Calculated properties

C30H14F10 in P-1
functional: HSE
theoretical band gap: 1.86 eV

SrZnAsF in P4/nmm
functional: HSE
theoretical band gap: 1.51 eV

rhombohedral FeF3
functional: HSE
theoretical band gap: 5.45 eV

BaIrZn2Ge in P4/mmm, no. 123
functional: r²SCAN
theoretical band gap: 0.00 eV

KAmSiSe4 in P21, no. 4
functional: HSE
theoretical band gap: 1.51 eV

Au2AgIn in I-4m2, no. 119
functional: HSE
theoretical band gap: 0.00 eV

Ca4NiO6 in R-3c, no. 167
functional: GW (G0W0@r²SCAN)
theoretical band gap: 3.21 eV

Na2Li2B2O5 in Cmcm, no. 63
functional: HSE
theoretical band gap: 6.26 eV

Li3PaU2Se6 in C2/m, no. 12
functional: HSE
theoretical band gap: 0.00 eV

FeCoB in Pmma, no. 51
functional: HSE
theoretical band gap: 0.00 eV

Rb2CrCl4F2 in Fmmm, no. 69
functional: HSE
theoretical band gap: 1.85 eV

MgNb2Se4 in C2/m, no. 12
functional: r²SCAN
theoretical band gap: 0.00 eV